## alpha-B, neutral single vacancy (VB) (7-fold site), 48-atom supercell, elemental reference states
rSCAN results
remark: doubtful: it includes the strain energy of another functional's geometry
defect formation energy: 3.2 eV

## ordered Si0.5Ge0.5 (space group I-4m2), neutral vacant germanium site (VGe) (next to 4 Ge), Si-rich case, periodic cell with 30 atoms
GGA-PBEsol results
defect formation energy: 2.5 eV

## LiInTe2 (space group P3m1), neutral vacant tellurium site (VTe) (next to 1 In and 3 Li), 36-atom supercell, elemental reference states
PET-MAD-S 1.6+D3(BJ) (machine-learned potential) results
defect formation energy: 1.2 eV

## β-Ge3N4 (space group P63/m), neutral vacant germanium site (VGe), Ge-rich case, periodic cell with 28 atoms
MACE-MPA-0 (machine-learned potential) results
defect formation energy: 8.6 eV

## Ru2CoCuAl8 (space group P4/mmm), neutral copper-on-aluminum antisite defect (CuAl), 24-atom supercell, elemental reference states
SevenNet-0 (machine-learned potential) results
defect formation energy: 0.7 eV

## ordered Ga0.5Al0.5As (space group Cm), neutral vacant arsenic site (VAs) (site 2 of 4), 32-atom supercell under -0.8% (100) biaxial strain ({0001} of the parent hexagonal lattice), pure-element chemical potentials
PET-OMat-S+D3(BJ) (machine-learned potential) results
defect formation energy: 3.3 eV

## CoAl (space group C2/m), neutral vacant aluminum site (VAl), Al-rich case, periodic cell with 36 atoms
GGA-PBEsol results
defect formation energy: 3.0 eV

## Sc3InN4 (space group Pmmm), neutral N vacancy (site 3 of 3), 32-atom cell, from the pure elements
PET-OMat-S (machine-learned potential) results
defect formation energy: 2.2 eV

## RhF3 (space group R-3c), neutral vacant fluorine site (VF), Rh-rich case, periodic cell with 32 atoms
PET-OMat-S (machine-learned potential) results
defect formation energy: 1.7 eV

## ScGaAl2O6 (space group R3), neutral vacant gallium site (VGa), 40-atom supercell, elemental reference states
GGA-PBEsol results
defect formation energy: 8.8 eV

## CaCdBi4O12 (space group Pm), neutral vacant bismuth site (VBi) (site 1 of 2), 36-atom supercell, elemental reference states
WC results
remark: doubtful: it includes the strain energy of another functional's geometry
defect formation energy: 8.7 eV

## Ca3Ag3P2As (space group P31m), neutral Ca vacancy, 27-atom cell, from the pure elements
DFT-LDA results
remark: doubtful: it includes the strain energy of another functional's geometry
defect formation energy: 4.1 eV

## HfZr3O8 (space group I-42m), neutral H interstitial, 24-atom cell, from the pure elements
r²SCAN results
remark: doubtful: it includes the strain energy of another functional's geometry
defect formation energy: 3.2 eV

## Ti2NbTa2C5 (space group C2/m), neutral vacant titanium site (VTi), 30-atom supercell, elemental reference states
r²SCAN results
remark: doubtful: it includes the strain energy of another functional's geometry
defect formation energy: 5.9 eV

## ordered Mg0.5Zn0.5Se (space group P3m1), neutral vacant zinc site (VZn) (site 1 of 3), 36-atom supercell, elemental reference states
MACE-MPA-0+D3(BJ) (machine-learned potential) results
defect formation energy: 3.1 eV

## tetragonal ZrO2, neutral zirconium self-interstitial (Zr_i), Zr-rich case, periodic cell with 24 atoms
LAK results
remark: doubtful: it includes the strain energy of another functional's geometry
defect formation energy: 5.0 eV

## ordered Sb2Se1.5Te1.5 (space group P-1), neutral tellurium-on-antimony antisite defect (TeSb) (next to 2 Se and 4 Te), 30-atom supercell, elemental reference states
PET-OMAD-S (machine-learned potential) results
defect formation energy: 0.6 eV

## Cd2Zn3S4Se (space group Cm), neutral vacant cadmium site (VCd) (site 2 of 2), 30-atom supercell, elemental reference states
GGA-PBE results
defect formation energy: 3.6 eV

## LuTlSe2 (space group R-3m), neutral vacant selenium site (VSe), 28-atom supercell, elemental reference states
r²SCAN results
defect formation energy: 4.1 eV

## Mg3MnTe4 (space group P-4m2), neutral H interstitial, 32-atom cell, from the pure elements
MACE-MPA-0 (machine-learned potential) results
defect formation energy: 0.6 eV

## AgCuGa2Se4 (space group I-4), neutral Ag vacancy, 32-atom cell, from the pure elements
GGA-PBE results
remark: doubtful: it includes the strain energy of another functional's geometry
defect formation energy: 0.2 eV

## InCuGa2O4 (space group P-6m2), neutral indium-on-copper antisite defect (InCu), 32-atom supercell, elemental reference states
r²SCAN results
remark: doubtful: it includes the strain energy of another functional's geometry
defect formation energy: 1.1 eV

## ordered Ga0.4Al0.6Sb (space group R3m), neutral antimony-on-gallium antisite defect (SbGa) (site 1 of 2), 30-atom supercell, elemental reference states
GGA-PBE results
remark: doubtful
defect formation energy: 1.7 eV

## BiSb3Se2Te4 (space group Cm), neutral bismuth-on-antimony antisite defect (BiSb) (site 2 of 3), 30-atom supercell, elemental reference states
PET-MAD-S 1.6+D3(BJ) (machine-learned potential) results
defect formation energy: -0.4 eV

## TaSSe (space group P3m1), neutral vacant selenium site (VSe) (site 4 of 4), 36-atom supercell, elemental reference states
PET-OMat-S (machine-learned potential) results
remark: doubtful: it includes the strain energy of another functional's geometry
defect formation energy: 2.6 eV

## Zr3O (space group P6322), neutral O vacancy, 24-atom cell, Zr-rich
GGA-PBE results
remark: doubtful: it includes the strain energy of another functional's geometry
defect formation energy: 0.1 eV

## La5Bi3 (space group P63/mcm), neutral B interstitial, 32-atom cell, La-rich
GGA-PBEsol results
remark: doubtful: it includes the strain energy of another functional's geometry
defect formation energy: 0.2 eV

## ordered Mg0.125Zn0.875O (space group Pm), neutral vacant oxygen site (VO) (site 4 of 8), 32-atom supercell, elemental reference states
GGA-PBE results
defect formation energy: 3.8 eV

## WRuN (space group P4/nmm), neutral Ru vacancy, 24-atom cell, from the pure elements
r²SCAN results
defect formation energy: 1.6 eV

## WMoSe4 (space group P-6m2), neutral Mo vacancy, 24-atom cell, from the pure elements
MACE-MPA-0+D3(BJ) (machine-learned potential) results
defect formation energy: 3.9 eV

## Ti2N2O (space group Cmc21), neutral nitrogen self-interstitial (N_i), 30-atom supercell, elemental reference states
DFT-LDA results
remark: doubtful: it includes the strain energy of another functional's geometry
defect formation energy: 1.7 eV

## CaCuF4 (space group I4/mcm), neutral calcium-on-copper antisite defect (CaCu), 24-atom supercell, elemental reference states
GGA-PBE results
defect formation energy: -6.4 eV